First-principles data

- Amm2 BaTiO3(100) on Fm-3m PbSe(100): r²SCAN+rVV10 shortest interatomic distance across the interface 3.33 Å
- WSSe monolayer (Se side down) supported on Ta (110): r²SCAN+rVV10 with HSE06 band edges (remark: this method failed a lab check: a barrier's change between two contacts, against spectra) E_c − E_F at the interface 0.943 eV, E_F − E_v at the interface 0.987 eV
- film of ZrZn on CdS (10-10): r²SCAN with HSE06 band edges (remark: this method failed its lab check) E_c − E_F at the interface 0.16 eV, E_F − E_v at the interface 2.00 eV
- a-HfSiO4–crystalline TiN interface, interfacial oxygen 4.5 nm⁻²: r²SCAN with HSE06 band edges (remark: a learned potential made the glass; doubtful) E_F − E_v at the interface 3.336 eV
- ThTe (100) (Pm-3m) on top of TaON (111) (P2_1/c): r²SCAN+rVV10 with HSE06 band edges (remark: this method failed a lab check: a barrier's change between two metals on one substrate) E_c − E_F at the interface 0.13 eV, E_F − E_v at the interface 2.95 eV
- AlP0.875Sb0.125/In0.3125Ga0.6875P on Al0.375Ga0.625P(001): HSE06+SOC conduction band offset ΔE_c (positive if lower in AlP0.875Sb0.125) 0.542 eV, valence band offset ΔE_v (positive if lower in In0.3125Ga0.6875P) -0.091 eV, computed bandgap of AlP0.875Sb0.125 1.547 eV, computed bandgap of In0.3125Ga0.6875P 1.998 eV
- α-In2Se3 monolayer (tetrahedral In down) supported on Pd (100): r²SCAN+rVV10 (remark: the sheet didn't stay whole) rigid work of separation 2.019 J m⁻², interlayer spacing at the contact 2.064 Å, WF of the contact 5.174 eV, ΔE_vac on adding the sheet 0.273 eV
- Te incorporated on As or P sites at the In0.5Al0.5As/InP(001) heterojunction interface, areal density 1.43 × 10¹⁴ cm⁻²: DFT (r2SCAN) bulk-to-interface segregation energy ΔE_seg (InP bulk reference) 0.00 eV, bulk-to-interface segregation energy ΔE_seg (In0.5Al0.5As bulk reference) -0.11 eV, partitioning energy (bulk In0.5Al0.5As minus bulk InP) 0.11 eV
- Pd (001) on top of olivine-type BeAl2O4 (101): r²SCAN+rVV10 (remark: this method failed a lab check: a work of adhesion's change between two substrates) work of separation W_sep 1.49 J m⁻², work of adhesion (lesser of the work of separation and twice the metal surface energy) 1.49 J m⁻², contact angle 107 degrees
- HfSiO4 (110) (I4_1/amd)/WC (10-11) (P-6m2): r²SCAN+rVV10 (remark: an idealized interface; this method failed its lab check) relaxed-ion interfacial 1/C 0.3 m²/F, EOT increase with ions allowed to relax 0.1 Å
- MoSe2 monolayer supported on ZrSiTe: r²SCAN+rVV10 rigid work of separation 0.297 J m⁻², interlayer spacing at the contact 3.558 Å, WF of the contact 4.901 eV, ΔE_vac on adding the sheet 0.056 eV
- film of ScTaO4 (11-1) (P2/c) on Zn3Mo2O9 (101) (P2_1/m): r²SCAN+rVV10 with HSE06 band edges valence band offset ΔE_v (positive if lower in Zn3Mo2O9) -0.01 eV, conduction band offset ΔE_c (positive if lower in Zn3Mo2O9) 1.38 eV
- SnSe (010) (Cmcm)/KLaS2 (10-14) (R-3m): r²SCAN+rVV10 work of separation W_sep 0.53 J m⁻², shortest interatomic distance across the interface 2.93 Å, interface dipole 0.99 eV
- bilayer Bi2Te2S: r²SCAN+rVV10 (remark: this method failed a lab check: work of separation) ideal work of separation 0.289 J m⁻²
- film of AlSb (110) (F-43m) on CuAlTe2 (110) (I-42d): r²SCAN+rVV10 with HSE06 band edges valence band offset ΔE_v (positive if lower in CuAlTe2) 0.37 eV
- VNi3 (001) (I4/mmm) on top of PbClF (001) (P4/nmm): r²SCAN+rVV10 with HSE06 band edges (remark: this method failed a lab check: a barrier's change between two metals on one substrate) E_F − E_v at the interface 3.45 eV